MnNi2Pd3Ge3 [Amm2] by r2SCAN => DOS within ~0.4 eV of EF 0.297 states/eV per atom, spin polarization near EF -19.51 %, largest local spin magnetic moment μ_spin 3.908 Bohr magnetons
C5Ti8 [R-3m], V_Ti× defect (3-fold site), supercell of 26 atoms by r2SCAN => DOS within ~0.4 eV of EF 0.567 states/eV per atom
ordered Hf0.4Ti0.6N [C2/m], Zr_Hf defect, 25% Zr doping by PBEsol => DOS within ~0.4 eV of EF 0.376 states/eV per atom
Mo3ReS6Se2 [Cm], V_Mo× defect (site 2 of 3), supercell of 24 atoms by PBE+D3(BJ) (remark: doubtful: it relaxed to a cell whose proportions differ from the given one's by over 8%) => DOS within ~0.4 eV of EF 0.408 states/eV per atom
Cu4SbAs [P4mm] by AM05 => DOS within ~0.4 eV of EF 0.317 states/eV per atom
α-Ti by r2SCAN => DOS within ~0.4 eV of EF 1.063 states/eV per atom
Zr3C2 [R3m] by r2SCAN (remark: doubtful: the average over energy may be far from the value at the Fermi level itself, and can even change the other way) => DOS within ~0.4 eV of EF 0.393 states/eV per atom
ordered W0.5Mo0.5PAs [Cm], As_W× defect, supercell of 36 atoms by r2SCAN+rVV10 => DOS within ~0.4 eV of EF 0.235 states/eV per atom
Al, Cd_Al defect, 1.85% Cd doping by r2SCAN (remark: doubtful: the k-mesh, or the interpolation on it, may be too coarse) => DOS within ~0.4 eV of EF 0.316 states/eV per atom
OSn, In_Sn defect in a sheet, 25% In doping by PBE (remark: doubtful) => DOS within ~0.4 eV of EF 0.356 states/eV per atom
CoNiSi4 [Pmmn], Pt_Co defect, 1 in every 4 substituted by PBE => DOS within ~0.4 eV of EF 0.190 states/eV per atom
B2MgSi2 [P21/c], Si_Mg× defect, supercell of 30 atoms by rSCAN => DOS within ~0.4 eV of EF 0.259 states/eV per atom